First-principles data

With BEEF-vdW, we obtain for CoNi2Au6Ga6 (R3) (remark: doubtful: it includes the strain energy of another functional's geometry) a formation energy referenced to the P3m1 phases of CoAu₂Ga₂ and NiAu₂Ga₂ of 4.856 meV per atom.